According to DFT-r2SCAN, LaO(O2) (Cmcm) has a K0 of 98 GPa. According to r2SCAN+DMFT at 600 K with a fixed double counting, paramagnetic, Co₃Rh₅ (P6₃/mmc, hexagonal) (double counting: fixed, bands: r2scan, kelvin: 600) has a calculated paramagnetic-phase band gap from dynamical mean-field theory of 0.0 eV, a largest persistent on-site moment along one axis in the paramagnetic DMFT solution of 0.94 μ_B and a largest equal-time local moment along one axis in DMFT of 1.71 μ_B. At the r2SCAN+rVV10 level, SnNbF6 (P21/c) shows a V/N of 14.4 Å³/atom. According to r2SCAN, by a search for non-collinear orders, Mn₃Ni (P6₃/mmc, hexagonal) has a net moment μ_net with unconstrained spin directions of 0.00 μB per formula unit. At the r2SCAN+U+rVV10 level, Cs₂MnI₄ (P2₁/m, monoclinic) shows a calculated minimum direct band gap of 3.80 eV. At the r2SCAN+rVV10 level, AgBi₂GaO₅ (P2₁/c, monoclinic) shows a calculated minimum direct band gap of 2.12 eV. According to DFT-r2SCAN, HfO₂ (P-31m, trigonal) has a magnetization M of 0.00 μ_B/atom. At the DFT-r2SCAN level, Zr₆Ti₁₂O (R-3m, rhombohedral) shows a V/N of 18.5 Å³/atom. At the DFT-r2SCAN level, SrW5Ge3 (P-3m1) shows a V/N of 19.4 Å³/atom. According to r2SCAN+rVV10, YSeF (R-3m) has a magnetization M of 0.00 μ_B/atom. When AgInS2 (I-42d) is measured, the band gap is 1.9 eV (chalcopyrite). At the DFT-HSE06 level, chalcopyrite AgInS₂ shows a calculated bandgap energy of 1.47 eV. According to DFT-r2SCAN, TiW2Fe (Fm-3m) has a V/N of 14.6 Å³/atom. As measured, Bi2Fe4O9 (Pbam) has a density of 6.51 g/cm³ (orthorhombic, ceramic). At the r2SCAN+U level, mullite-type Bi₂Fe₄O₉ shows a theoretical density of 6.36 g/cm3 and an energy above the convex hull of competing phases of 0 meV/atom. At the DFT-r2SCAN level, NbB (116) (I4₁/amd, tetragonal) shows a surface energy σ of 3.28 J m⁻². According to DFT-HSE06, Ru₂Ge₃ (Pbcn, orthorhombic) has a magnetization M of 0.00 μ_B/atom. According to DFT-r2SCAN, Sc₂PtAl (Fm-3m, cubic) has a V/N of 18.5 Å³/atom.